Zn4Al3GaP4O4 [P1] by DFT-HSE06 (remark: doubtful: it includes the strain energy of another functional's geometry) → E_mix (ref. ZnGaPO and ZnAlPO, both Pca21) 0.286 meV atom⁻¹